{"formula": "thermal ALD of Cu on the (111) surface of Cu from Cu(P(CH3)3)(C5H5), then O3", "case": "doses: 10 Pa for 2 s then 100 Pa for 10 s, with 5 s purges", "xc": "a mean-field microkinetic model on RPBE//rev-vdW-DF2 (worse than guessing on published processes)", "remark": "this model missed its lab check; the growth of metal is probably false, as such processes give oxides; the precursor already loosens a ligand as it lands; the model has no sink for the precursor's carbon, so any that stays limits growth; saturation is unsure, as dense layers rebuild the surface; no growth of Cu; that may be false, as this functional puts deposition too far uphill", "net Cu loading per cycle at T = 400 °C [atoms/nm²]": 0.020}